Simulation summary

Sc2O3 (amorphous), over 5 supercells of 105 atoms each; PBE0-D3(BJ) on r2SCAN+rVV10 geometries (remark: a learned potential made the glass); calculated median gap at Γ with tail states: 6.22 eV
densified amorphous SiO2, over 5 cells of 120 atoms; r2SCAN+rVV10 (remark: the glass is a bond-switching model); calculated median gap at Γ with tail states: 6.13 eV
Al3O3N (amorphous), over 5 supercells of 112 atoms each; PBE0-D3(BJ) on r2SCAN+rVV10 geometries (remark: a learned potential made the glass); calculated median gap at Γ with tail states: 5.35 eV
Si3N4 (amorphous), over 5 supercells of 112 atoms each; PBE0-D3(BJ) on r2SCAN+rVV10 geometries (remark: a learned potential made the glass); calculated median gap at Γ with tail states: 4.89 eV
Si-rich hydrogenated amorphous silicon nitride (a-SiN:H, 13 at.% H, Si52N56H16 supercell), over 5 supercells of 124 atoms each; PBE0-D3(BJ) on r2SCAN+rVV10 geometries (remark: the glass is a bond-switching model); calculated median gap at Γ with tail states: 4.08 eV